| formula | space group | case | method | WF [eV] |
|---|---|---|---|---|
| TaRu3 | No. 194 | (0001) facet, 4.3 Å thick film | DFT-HSE06 | 4.51 |
| ZrV2Ga4 | No. 139 | (101) facet, 4.0 Å thick film | DFT-PBEsol | 4.60 |